Compound & Space group & Case & Method & Remark & Result \\
\hline
triclinic ordered Hf₀.₅Zr₀.₅O₂ & P-1, no. 2 & substitutional Cu impurity at the Hf site (Cu_{Hf}), ordered alloy, chemical potentials referenced to the elemental phases & HSE06 & a hybrid suits this metal reservoir poorly; not checked against measurements & defect formation energy at mid-gap 9.49 eV; stable charge state q at midgap EF -2 e; E_f(q = +3, EF = E_VBM) 9.76 eV; E_f(q = +1, EF = E_VBM) 10.82 eV; E_f(q = -1, EF = E_VBM) 13.53 eV; E_f(q = -2, EF = E_VBM) 14.94 eV \\
an extra K atom in amorphous Si4O5N2 & - & charge +1, mean over cells & HSE06 on r2SCAN geometries & not checked against measurements; a learned potential made the glass & barrier to diffuse 10 Å from its lowest-energy site 1.97 eV \\
gas-phase dissociative ionization e⁻ + MoCl(OMe) → Mo(OMe) + Cl⁺ + 2 e⁻ & - & - & CCSD(T)//ωB97X-D3(BJ) & not checked against measurements & thermochemical threshold Eth(0 K) 17.22 eV \\
low-density non-crystalline InGaZnO₄ (mass density 5.24 g/cm³) & - & Ga atom (bonded to 4 O; 2.34 Å from the defect) at interstitial H (charge +1; as a hydroxyl; nearest metals Ga at 2.3 Å, Zn at 2.5 Å, In at 2.6 Å, Ga at 2.8 Å and Zn at 3.4 Å) & r2SCAN & not checked against measurements; a learned potential made the glass; includes a lasting rearrangement of the glass; without the cell's charged background, about 0.2 eV higher per unit of positive charge; with the core hole its sign may differ & initial-state chemical shift of the Ga 1s binding energy from its mean in the defect-free film 0.44 eV; ΔEB(Ga 1s, initial state) with respect to the same site in the defect-free cell 0.32 eV \\